Computed values

PBEsol + Boltzmann transport predicts that aluminum adsorption system on fcc copper (100) with one adsorbed atom per cell (slab cell with in-plane area A = 102 Å^2) (remark: the same calculation in r2SCAN missed its lab check) has a 1 - p (0 for a specular surface) of 0.321, a Δρ·d per surface, thick-film limit of 3.69 μΩ cm nm, a diffuse-scattering cross-section of a single defect of 32.3 Å² and an added resistivity × thickness versus the clean surface, scaled to one defect per nm² of 3.70 μΩ cm nm.
PBEsol + Boltzmann transport predicts that Mo-terminated A15 Mo3Si(100) with a flat, clean surface ((1×1) slab) (remark: the same calculation in r2SCAN missed its lab check on pure metals) has a 1 - p (0 for a specular surface) of 0.111, a surface-scattering contribution to the resistivity–thickness product per surface, thick-film limit, averaged over current directions of 2.21 μΩ cm nm, a surface-induced resistivity increment times thickness, Δρs·d, per surface (thick film, transport along the lower-resistivity of two orthogonal surface axes) of 1.97 μΩ cm nm, an excess resistivity–thickness product per surface of a thick film for transport along the more resistive of two orthogonal surface directions of 2.46 μΩ cm nm, a diffuse scattering fraction 1 - p before relaxation (0 for specular scattering) of 0.117 and a (ρ − ρ_bulk)·d per surface of a thick film in the fully diffuse limit of 19.84 μΩ cm nm.
LAK + Boltzmann transport gives hcp Ru(11-20) with 7.5 C atoms per nm², deposited at random and annealed (mean of 2 samples, 80 Å² surface cell) (remark: the same calculation in r2SCAN missed its lab check) a 1 - p (0 for a specular surface) of 0.824, a surface-scattering contribution to the resistivity–thickness product per surface, thick-film limit, averaged over current directions of 6.33 μΩ cm nm, a Δρ·d per surface, thick-film limit, I ∥ [0001] of 3.55 μΩ cm nm and a Δρ·d per surface, thick-film limit, I ∥ [1-100] of 9.10 μΩ cm nm.
PBEsol + Boltzmann transport predicts that titanium adsorption system on bcc molybdenum (110) with one adsorbed atom per cell (slab cell with in-plane area A = 112 Å^2) (remark: the same calculation in r2SCAN missed its lab check) has a 1 - p (0 for a specular surface) of 0.435, a surface-scattering contribution to the resistivity–thickness product per surface, thick-film limit, averaged over current directions of 4.46 μΩ cm nm, a Δρ·d per surface, thick-film limit, I ∥ [001] of 4.99 μΩ cm nm, a Δρ·d per surface, thick-film limit, I ∥ [1-10] of 3.93 μΩ cm nm, a diffuse-scattering cross-section of a single defect of 36.7 Å² and an added resistivity × thickness versus the clean surface, scaled to one defect per nm² of 3.77 μΩ cm nm.
r2SCAN + Boltzmann transport gives Al-terminated C2/m CuAl(001) with one adsorbed F atom per cell (cut with its top layer 0.22 Å above the next (Al) layer, termination variant 1, 146 Å² surface cell, cell with β = 125°) (remark: this method missed its lab check on pure metals; the bare face reconstructs in this cell) a 1 - p (0 for a specular surface) of 0.599, a surface-scattering contribution to the resistivity–thickness product per surface, thick-film limit, averaged over current directions of 14.04 μΩ cm nm, a Δρ·d per surface, thick-film limit, I ∥ [010] of 10.19 μΩ cm nm, a Δρ·d per surface, thick-film limit, I ∥ [100] of 17.87 μΩ cm nm, a diffuse-scattering cross-section of a single defect of 4.5 Å² and an added resistivity × thickness versus the clean surface, scaled to one defect per nm² of 1.07 μΩ cm nm.
LAK + Boltzmann transport gives D022 Al3V(112) with a flat, clean surface ((1×1) slab) (remark: the same calculation in r2SCAN missed its lab check on pure metals) a 1 - p (0 for a specular surface) of 0.585, a surface-scattering contribution to the resistivity–thickness product per surface, thick-film limit, averaged over current directions of 112.00 μΩ cm nm, a Δρ·d per surface, thick-film limit, I ∥ [11-1] of 133.32 μΩ cm nm, a Δρ·d per surface, thick-film limit, I ∥ [1-10] of 91.09 μΩ cm nm, a diffuse scattering fraction 1 - p before relaxation (0 for specular scattering) of 0.567 and a (ρ − ρ_bulk)·d per surface of a thick film in the fully diffuse limit of 191.47 μΩ cm nm.
LAK + Boltzmann transport predicts that the (111) surface of fcc aluminum roughened by randomly placing 0.25 ML of aluminum atoms on lattice sites (mean of 2 realizations, slab cross-section 111 Å²) (remark: the same calculation in r2SCAN missed its lab check) has a 1 - p (0 for a specular surface) of 0.775 and a Δρ·d per surface, thick-film limit of 7.49 μΩ cm nm.
r2SCAN + Boltzmann transport gives CoSi2(111) (CaF2 structure type, Si termination) + 1 adsorbed Co atom per surface unit of the calculation (terminated with the top layer 0.77 Å above the next ((Co)) layer, surface cell area 147 Å²) (remark: this method missed its lab check on pure metals; a lower electronic state was found but not used) a 1 - p (0 for a specular surface) of 0.638, a Δρ·d per surface, thick-film limit of 12.04 μΩ cm nm, a diffuse-scattering cross-section of a single defect of 47.6 Å² and an added resistivity × thickness versus the clean surface, scaled to one defect per nm² of 8.98 μΩ cm nm.
r2SCAN + Boltzmann transport gives Al-terminated CsCl-type NiAl(111) roughened by 0.5 monolayer of its own atoms on random lattice sites (mean of 2 realizations, slab cross-section 128 Å²) (remark: this method missed its lab check on pure metals) a 1 - p (0 for a specular surface) of 0.795 and a Δρ·d per surface, thick-film limit of 12.54 μΩ cm nm.
r2SCAN + Boltzmann transport gives MnP-type PtSi(010) with one adsorbed O atom per cell (134 Å² surface cell) (remark: this method missed its lab check on pure metals) a 1 - p (0 for a specular surface) of 0.708, a surface-scattering contribution to the resistivity–thickness product per surface, thick-film limit, averaged over current directions of 20.60 μΩ cm nm, a Δρ·d per surface, thick-film limit, I ∥ [100] of 20.28 μΩ cm nm, a Δρ·d per surface, thick-film limit, I ∥ [001] of 20.91 μΩ cm nm, a diffuse-scattering cross-section of a single defect of 53.6 Å² and an added resistivity × thickness versus the clean surface, scaled to one defect per nm² of 15.60 μΩ cm nm.
LAK + Boltzmann transport gives C54 TiSi2(001) under a thin melt-quenched SiO2 layer deposited with about 4 extra O atoms per nm² (layer of 42 atoms per nm², mean of 2 samples, 157 Å² surface cell, with a the shortest axis and c the longest) (remark: the same calculation in r2SCAN missed its lab check on pure metals; a learned potential made the layer; the bare face reconstructs in this cell) a 1 - p (0 for a specular surface) of 0.826, a surface-scattering contribution to the resistivity–thickness product per surface, thick-film limit, averaged over current directions of 13.52 μΩ cm nm, a Δρ·d per surface, thick-film limit, I ∥ [100] of 15.24 μΩ cm nm and a Δρ·d per surface, thick-film limit, I ∥ [010] of 11.77 μΩ cm nm.
PBEsol + Boltzmann transport gives fcc Ir(100) roughened by a two-layer-high mound of about one monolayer of its own atoms (118 Å² surface cell) (remark: the same calculation in r2SCAN missed its lab check) a 1 - p (0 for a specular surface) of 0.898 and a Δρ·d per surface, thick-film limit of 6.59 μΩ cm nm.
LAK + Boltzmann transport gives the bcc W(100) surface with randomly deposited H at a coverage of 8.1 atoms/nm² after annealing (mean of 2 realizations, slab cross-section 161 Å²) (remark: the same calculation in r2SCAN missed its lab check; the bare face reconstructs in this cell) a 1 - p (0 for a specular surface) of 0.785 and a Δρ·d per surface, thick-film limit of 17.99 μΩ cm nm.
PBEsol + Boltzmann transport predicts that the (110) surface of CuAl2 (θ) with one C atom per periodic cell adsorbed on its terminating Al plane (cut with its top layer 1.35 Å above the next (Al) layer, termination variant 1, 163 Å² surface cell) (remark: the same calculation in r2SCAN missed its lab check on pure metals) has a 1 - p (0 for a specular surface) of 0.626, a surface-scattering contribution to the resistivity–thickness product per surface, thick-film limit, averaged over current directions of 7.81 μΩ cm nm, a Δρ·d per surface, thick-film limit, I ∥ [001] of 7.27 μΩ cm nm, a Δρ·d per surface, thick-film limit, I ∥ [1-10] of 8.36 μΩ cm nm, a diffuse-scattering cross-section of a single defect of 40.7 Å² and an added resistivity × thickness versus the clean surface, scaled to one defect per nm² of 5.08 μΩ cm nm.
PBEsol + Boltzmann transport gives C54 TiSi2(001) under a thin melt-quenched SiC layer (layer of 45 atoms per nm², mean of 2 samples, 157 Å² surface cell, with a the shortest axis and c the longest) (remark: the same calculation in r2SCAN missed its lab check on pure metals; a learned potential made the layer; the bare face reconstructs in this cell) a 1 - p (0 for a specular surface) of 0.779, a surface-scattering contribution to the resistivity–thickness product per surface, thick-film limit, averaged over current directions of 12.85 μΩ cm nm, a Δρ·d per surface, thick-film limit, I ∥ [100] of 14.29 μΩ cm nm and a Δρ·d per surface, thick-film limit, I ∥ [010] of 11.40 μΩ cm nm.
LAK + Boltzmann transport predicts that fcc Rh(111) with 8.0 × 10¹⁴ N atoms/cm², randomly deposited and annealed (mean of 2 realizations, slab cross-section 100 Å²) (remark: the same calculation in r2SCAN missed its lab check) has a 1 - p (0 for a specular surface) of 0.806 and a Δρ·d per surface, thick-film limit of 4.17 μΩ cm nm.
LAK + Boltzmann transport gives MnP-type IrSi(101), Ir termination, smooth bare surface (as-cut spacing of 0.21 Å from the top layer to the (Si) layer below, primitive surface cell) (remark: the same calculation in r2SCAN missed its lab check on pure metals) a 1 - p (0 for a specular surface) of 0.598, a surface-scattering contribution to the resistivity–thickness product per surface, thick-film limit, averaged over current directions of 20.70 μΩ cm nm, a Δρ·d per surface, thick-film limit, I ∥ [010] of 0.65 μΩ cm nm, a Δρ·d per surface, thick-film limit, I ∥ [10-1] of 40.81 μΩ cm nm, a diffuse scattering fraction 1 - p before relaxation (0 for specular scattering) of 0.613 and a (ρ − ρ_bulk)·d per surface of a thick film in the fully diffuse limit of 34.61 μΩ cm nm.
r2SCAN + Boltzmann transport gives one silicon atom per cell adsorbed on CsCl-type IrAl(110) (slab cell with in-plane area A = 101 Å^2) (remark: this method missed its lab check on pure metals; a wider cell would probably scatter more) a 1 - p (0 for a specular surface) of 0.315, a surface-scattering contribution to the resistivity–thickness product per surface, thick-film limit, averaged over current directions of 13.68 μΩ cm nm, a Δρ·d per surface, thick-film limit, I ∥ [001] of 7.84 μΩ cm nm, a Δρ·d per surface, thick-film limit, I ∥ [1-10] of 19.32 μΩ cm nm, a diffuse-scattering cross-section of a single defect of 6.7 Å² and an added resistivity × thickness versus the clean surface, scaled to one defect per nm² of 2.93 μΩ cm nm.
PBEsol + Boltzmann transport predicts that flat (211) face of RuAl in the CsCl structure, with no adatoms or overlayer ((1×1) slab) (remark: the same calculation in r2SCAN missed its lab check on pure metals) has a 1 - p (0 for a specular surface) of 0.783, a surface-scattering contribution to the resistivity–thickness product per surface, thick-film limit, averaged over current directions of 8.53 μΩ cm nm, a Δρ·d per surface, thick-film limit, I ∥ [01-1] of 7.56 μΩ cm nm, a Δρ·d per surface, thick-film limit, I ∥ [1-1-1] of 9.50 μΩ cm nm, a diffuse scattering fraction 1 - p before relaxation (0 for specular scattering) of 0.809 and a (ρ − ρ_bulk)·d per surface of a thick film in the fully diffuse limit of 10.89 μΩ cm nm.
LAK + Boltzmann transport predicts that one chlorine atom per cell adsorbed on MnP-type PdSi(010) (slab cell with in-plane area A = 137 Å^2) (remark: the same calculation in r2SCAN missed its lab check on pure metals) has a 1 - p (0 for a specular surface) of 0.660, a surface-scattering contribution to the resistivity–thickness product per surface, thick-film limit, averaged over current directions of 14.94 μΩ cm nm, a Δρ·d per surface, thick-film limit, I ∥ [100] of 12.11 μΩ cm nm, a Δρ·d per surface, thick-film limit, I ∥ [001] of 17.77 μΩ cm nm, a diffuse-scattering cross-section of a single defect of 23.6 Å² and an added resistivity × thickness versus the clean surface, scaled to one defect per nm² of 5.35 μΩ cm nm.
PBEsol + Boltzmann transport gives a single hydrogen adatom per cell on the (111) face of L12-phase Al3Zr (slab cell with in-plane area A = 116 Å^2) (remark: the same calculation in r2SCAN missed its lab check on pure metals; a wider cell would probably scatter more) a 1 - p (0 for a specular surface) of 0.544, a Δρ·d per surface, thick-film limit of 9.38 μΩ cm nm, a diffuse-scattering cross-section of a single defect of 3.5 Å² and an added resistivity × thickness versus the clean surface, scaled to one defect per nm² of 0.61 μΩ cm nm.
LAK + Boltzmann transport predicts that CsCl-type RhAl(110) with one surface Rh vacancy per cell (slab cell with in-plane area A = 100 Å^2) (remark: the same calculation in r2SCAN missed its lab check on pure metals; a wider cell would probably scatter more) has a 1 - p (0 for a specular surface) of 0.249, a surface-scattering contribution to the resistivity–thickness product per surface, thick-film limit, averaged over current directions of 7.29 μΩ cm nm, a Δρ·d per surface, thick-film limit, I ∥ [001] of 6.54 μΩ cm nm, a Δρ·d per surface, thick-film limit, I ∥ [1-10] of 8.31 μΩ cm nm, a diffuse-scattering cross-section of a single defect of 15.0 Å² and an added resistivity × thickness versus the clean surface, scaled to one defect per nm² of 4.39 μΩ cm nm.
PBEsol + Boltzmann transport gives a (010)-oriented MnP-type NiSi surface with extra NiSi lattice sites filled at random to a coverage of 0.5 monolayer (mean of 2 realizations, slab cross-section 114 Å²) (remark: the same calculation in r2SCAN missed its lab check on pure metals) a 1 - p (0 for a specular surface) of 0.850, a surface-scattering contribution to the resistivity–thickness product per surface, thick-film limit, averaged over current directions of 18.48 μΩ cm nm, a Δρ·d per surface, thick-film limit, I ∥ [100] of 14.65 μΩ cm nm and a Δρ·d per surface, thick-film limit, I ∥ [001] of 22.31 μΩ cm nm.
PBEsol + Boltzmann transport predicts that Pmmn Cu3Al(100) with one adsorbed H atom per cell (92 Å² surface cell, with the a axis shorter than b) (remark: the same calculation in r2SCAN missed its lab check on pure metals) has a 1 - p (0 for a specular surface) of 0.233, a surface-scattering contribution to the resistivity–thickness product per surface, thick-film limit, averaged over current directions of 3.76 μΩ cm nm, a Δρ·d per surface, thick-film limit, I ∥ [001] of 3.33 μΩ cm nm, a Δρ·d per surface, thick-film limit, I ∥ [010] of 4.20 μΩ cm nm, a diffuse-scattering cross-section of a single defect of 12.3 Å² and an added resistivity × thickness versus the clean surface, scaled to one defect per nm² of 1.98 μΩ cm nm.